DFT results

DFT (PBEsol) run on CaLaSi2, (001) film, about 13 Å thick (on the ordered crystal's own axes), with Ge for the outermost Si finished: average nearest-neighbor distance = 2.737 angstrom, geometric thickness (center to center of the outermost atoms) = 12.08 angstrom, first-neighbor distance from a substitutional site to the film's host atoms = 2.437 angstrom
DFT (PBEsol) run on FeAs, slab model of the (001) surface, approximately 9 Å thick, with P on the outermost As sites finished: average nearest-neighbor distance = 2.265 angstrom, geometric thickness (center to center of the outermost atoms) = 7.585 angstrom, first-neighbor distance from a substitutional site to the film's host atoms = 2.212 angstrom
DFT (r2SCAN) run on LiRuO3 (space group Pnma), (001) surface, 7.5 Å film finished: average nearest-neighbor distance = 1.827 angstrom, film thickness measured between the outermost atomic centers = 7.802 angstrom, shortest interatomic distance d_min = 1.676 angstrom
hybrid DFT (HSE06) run on Ba5Se4Te (space group Immm), (100) surface, 4.7 Å film finished: average nearest-neighbor distance = 3.145 angstrom, film thickness measured between the outermost atomic centers = 9.514 angstrom, shortest interatomic distance d_min = 3.109 angstrom